formula  space group  system  functional  result
CaPd₆Sn₆  #12  Sb_{Sn} (site 2 of 3), 1 in every 12 substituted  r2SCAN  a-axis lattice constant 10.59 Å; b-axis lattice constant 9.887 Å; lattice constant c 5.747 Å; mean dopant–neighbour distance over the 6 closest atoms 2.765 Å; ΔV_atom/V_atom 0.254 %
Pd₂Au₅Ag₂  #12  -  r2SCAN  a-axis lattice constant 9.038 Å; b-axis lattice constant 4.104 Å; lattice constant c 8.582 Å; D_calc 15.51 g/cc; average nearest-neighbour interatomic distance 2.829 Å; β (conventional cell) 108.0 deg
TiMoB4  P6/mmm  -  r2SCAN  a-axis lattice constant 3.044 Å; lattice constant c 6.416 Å
La₂Ni₂Au  #65  Ba_{La}, 8.33% Ba substitution  r2SCAN  a-axis lattice constant 3.988 Å; b-axis lattice constant 13.96 Å; lattice constant c 3.897 Å; mean dopant–neighbour distance over the 10 closest atoms 3.237 Å; ΔV_atom/V_atom 1.187 %